Within DD-PBE0 on HSE06 geometries, a Zr-on-Hf substitution paired with a Sc-on-Hf substitution in baddeleyite-type hafnium(IV) oxide (charge +1, spin 1, about C1 symmetry, nucleus: Sc with 7 O at 2.11 to 2.21 Å, part of the defect, 2.16 Å from the atom with the most spin) (remark: transition-metal guests' couplings missed their lab check) is found to have an a_iso(⁴⁵Sc) of -11.7 MHz and a ⁴⁵Sc dipolar hyperfine coupling constant T (A∥ = a_iso + 2T) of 0.48 MHz.

Within r2SCAN meta-GGA, the O self-interstitial paired with a Zr-on-Si substitution in alpha-quartz silicon(IV) oxide (overall spin moment 1 μB when the defect charge is -1, 0 μB when it is -2, metastable arrangement when it is -2) (remark: one vibration describes it poorly; such values missed their lab check) is found to have a dimensionless Huang–Rhys coupling constant S for the defect relaxing in charge state -1 from its charge -2 geometry of 38, an effective phonon energy ħΩ in charge state -1, along the -1/-2 configuration coordinate of 43 meV, a dimensionless Huang–Rhys coupling constant S for the defect relaxing in charge state -2 from its charge -1 geometry of 37 and an effective phonon energy ħΩ in charge state -2, along the -1/-2 configuration coordinate of 54 meV.